{"formula": "Se4TaTl3", "sg": "I-43m", "case": "(110) slab", "xc": "band alignment (HSE06, as a correction to r2SCAN+rVV10)", "limiting barrier from GaAs by HSE06 [eV]": 0.31, "barrier for holes from GaAs by HSE06 at the most stable face [eV]": 0.31, "barrier for electrons from GaAs by HSE06 at the most stable face [eV]": 1.03}
{"formula": "CdMg2Se3", "sg": "Cc", "case": "(010) slab", "xc": "band alignment (HSE06, as a correction to r2SCAN+rVV10)", "limiting barrier from GaAs by HSE06 [eV]": -0.06, "barrier for holes from GaAs by HSE06 at the most stable face [eV]": 1.51, "barrier for electrons from GaAs by HSE06 at the most stable face [eV]": -0.06}
{"formula": "SrV2O5", "sg": "Pmmn", "case": "(021) surface", "xc": "band alignment (HSE06, as a correction to r2SCAN+rVV10)", "remark": "about 0.4 eV less on a face of like energy", "limiting barrier from GaAs by HSE06 [eV]": 0.48}
{"formula": "Ba2MgO9Zr3", "sg": "P4/mmm", "case": "(001) slab", "xc": "band alignment (HSE06, as a correction to r2SCAN+rVV10)", "remark": "the crystal distorts in a learned potential", "limiting barrier from GaAs by HSE06 [eV]": 0.74, "barrier for holes from GaAs by HSE06 at the most stable face [eV]": 1.74, "barrier for electrons from GaAs by HSE06 at the most stable face [eV]": 0.74}